Simulation summary

formula & space group & case & functional & adsorption energy of the undissociated CH$_{4}$ molecule with the r²SCAN meta-GGA [eV] \\
\hline
NiB & Cmcm & (111) surface & r²SCAN & -0.06 \\